Simulation summary

bare AlN(10-10) surface, band of the rock of CH3 bonded to N (the 2nd highest in wavenumber of 4 such; one mode per cell) at the reacting site after the step SiMe3(NMe2) → SiMe3* + NMe2*, 0.9 nm² cell
functional: rev-vdW-DF2
remark: not checked against measurements; the product may have lower forms
IR intensity per cell with the field normal to the surface: 0.8 km/mol

hydroxylated β-Ga2O3(010) at a terminal OH coverage of 5.8 nm⁻² and a bridging OH coverage of 5.8 nm⁻², N atom (in H3N2; bonded to 2 H and N; accepting an H bond from O, donating an H bond to O) of the adsorbed product of the step OH* + N2H4 → NHNH2* + H2O, coverage 0.73 per nm²
functional: HSE06 ΔSCF on r2SCAN+rVV10 geometries
remark: its lab check passed, but had no case like this; the product may have lower forms
N 1s core ionization energy (relative to the vacuum level of the surface with no adsorbate, calibrated using one experimental peak): 404.77 eV

amorphous 4:1:1 indium-gallium-zinc oxide, Ga atom (bonded to 5 O; 3.73 Å from the defect) at interstitial H (charge -1; as a hydroxyl; nearest metals Zn at 2.4 Å, In at 2.7 Å, In at 3.1 Å, Ga at 3.1 Å and Ga at 3.2 Å)
functional: DFT-r2SCAN
remark: not checked against measurements; a learned potential made the glass; it may ionize in a larger cell; metals trap two of the electrons, and in HSE06 such forms are almost never as stable as charge +1; includes a lasting rearrangement of the glass; without the cell's charged background, about 0.2 eV higher per unit of positive charge; with the core hole its sign may differ
initial-state contribution to the Ga 1s binding energy shift from the average over Ga atoms in the defect-free film: -0.21 eV
Ga 1s binding energy shift in the initial-state approximation, relative to the same atom without the defect: 0.07 eV

bare Mo(110), band of the antisymmetric deformation of CH3 bonded to Al (2 modes per cell) at the reacting site after the step AlMe2(OiPr) → AlMe(OiPr)* + Me*, 1.1 nm² cell
functional: DFT-PBEsol
remark: such values missed their lab check in r2SCAN+rVV10; the product may have lower forms
intensity-weighted average harmonic wavenumber: 1365 cm-1

amorphous 2:1:3 indium-gallium-zinc oxide, O atom (neighbours Ga at 1.79 Å (which has 4 O), In at 2.13 Å (5 O), In at 2.17 Å (4 O); 2.68 Å from the defect) at an O vacancy (charge 0; the missing O was bonded to 1 In, 2 Ga and 1 Zn; nearest metals Ga at 1.5 Å, In at 1.9 Å, Zn at 2.0 Å, Ga at 2.4 Å and In at 3.2 Å), 1 eV broadening, energy scale calibrated to ZnO's measured peak
functional: r2SCAN with a full core hole
remark: not checked against measurements; a learned potential made the glass
σ_peak (O K-edge absorption, 1st of 4 peaks): 1.01 Mb
maximum cross-section σ_max of O K-edge absorption peak 2 of 4: 0.64 Mb
maximum cross-section of the 3rd of 4 peaks in the O K-edge absorption spectrum: 0.82 Mb
σ_peak (O K-edge, peak 4 of 4): 0.50 Mb

hydroxyl-covered monoclinic HfO2(001) with 7.6 bridged OH groups per nm², band of the O-H stretch of weakly hydrogen-bonded OH bonded to two Hf (one mode per cell) at the reacting site before the step O-H* + O-MoO2Cl* → (O)2MoO2* + HCl (earlier: MoO2Cl2 binds at O-H and loses Cl as HCl), 1.1 nm² cell
functional: r2SCAN+rVV10
remark: not checked against measurements
IR intensity per cell with the field normal to the surface: 33 km/mol

SrO-terminated tetragonal SrTiO3 (001), originally clean, after adsorbing 14.9 HCl per square nanometre, 1.21 nm² cell
functional: r2SCAN+rVV10
remark: a lower structure may exist; a rebuilt layer, which a real surface needn't reach; from a provisional projection
average ICOHP per intact Sr–O backbond prior to modification, for raised surface Sr coordinated to 6 added Cl: -0.73 eV
post-modification average ICOHP of the intact back-bonds to O from a raised surface Sr coordinated to 6 added Cl: -0.72 eV

α-aluminium oxide (space group #167), C-La pair (CAl–LaAl), charge -2, spin 1/2, about C1 symmetry, nucleus: La with 10 O at 2.13 to 3.09 Å and 1 C at 2.78 Å, part of the defect, 2.78 Å from the atom with the most spin
functional: DFT-HSE06
remark: the isotropic part lacks core polarization
isotropic HFCC for lanthanum-139: -8.91 MHz
anisotropic ¹³⁹La hyperfine coupling constant b (A∥ = a + 2b): 1.90 MHz